Calculated properties

compound; space group; functional; mean atomic volume [Å3/atom]
Ge₂MoS₇; C2/m; r²SCAN+rVV10; 22.2